First-principles data

When a single Cu adatom on two layers of pseudomorphic Ni on Cu(100) is calculated with transition-state theory on r2SCAN+rVV10 with PBEsol's prefactor (remark: not checked against measurements; the added element's arrangement is assumed; the prefactor is assumed, and may be tenfold off), the exchange frequency per pathway with a surface atom at 25 °C is 1.5e-05 s⁻¹, the exchange frequency per pathway with a surface atom at 100 °C is 0.046 s⁻¹, the exchange frequency per pathway with a surface atom at 250 °C is 450 s⁻¹ and the exchange frequency per pathway with a surface atom at 400 °C is 72000 s⁻¹. We ran transition-state theory on PBEsol on a single Mo adatom on the Ru(0001) surface alloy with 25 at.% Ag in the outermost layer (remark: not checked against measurements; the added element's arrangement is assumed; the prefactor is assumed, and may be tenfold off) and found that its exchange frequency per pathway with a surface atom at 25 °C is 7.4e-26 s⁻¹, its exchange frequency per pathway with a surface atom at 100 °C is 2.7e-18 s⁻¹, its exchange frequency per pathway with a surface atom at 250 °C is 1.1e-09 s⁻¹ and its exchange frequency per pathway with a surface atom at 400 °C is 6.9e-05 s⁻¹. When a single Cu adatom on the Ta(110) surface alloy with 25 at.% Co in the outermost layer is calculated with transition-state theory on r2SCAN+rVV10 with PBEsol's prefactor (remark: not checked against measurements; the slab's magnetism may be an artefact; the added element's arrangement is assumed; the prefactor is assumed, and may be tenfold off), the exchange frequency per pathway with a surface atom at 25 °C is 0.24 s⁻¹, the exchange frequency per pathway with a surface atom at 100 °C is 98 s⁻¹, the exchange frequency per pathway with a surface atom at 250 °C is 93000 s⁻¹ and the exchange frequency per pathway with a surface atom at 400 °C is 4.2e+06 s⁻¹. When an individual Mo ad-atom on Mo(110) whose topmost layer has one in four atoms replaced by Au is calculated with transition-state theory on RPBE with r2SCAN+rVV10's prefactor (remark: not checked against measurements; a lower route may have been missed; the adatom is metastable, as it's lower once it enters or rearranges the surface; the added element's arrangement is assumed; the prefactor is assumed, and may be tenfold off), the exchange frequency per pathway with a surface atom at 25 °C is 4e-09 s⁻¹, the exchange frequency per pathway with a surface atom at 100 °C is 6.1e-05 s⁻¹, the exchange frequency per pathway with a surface atom at 250 °C is 3.6 s⁻¹ and the exchange frequency per pathway with a surface atom at 400 °C is 1600 s⁻¹. When Cu/Pd(2 ML)/W(110) (single adatom, pseudomorphic film) is calculated with transition-state theory on r2SCAN+rVV10 (remark: not checked against measurements; probably depends on the cell's size; the added element's arrangement is assumed; the prefactor is assumed, and may be tenfold off), the exchange frequency per pathway with a surface atom at 25 °C is 0.43 s⁻¹, the exchange frequency per pathway with a surface atom at 100 °C is 170 s⁻¹, the exchange frequency per pathway with a surface atom at 250 °C is 160000 s⁻¹ and the exchange frequency per pathway with a surface atom at 400 °C is 6.8e+06 s⁻¹.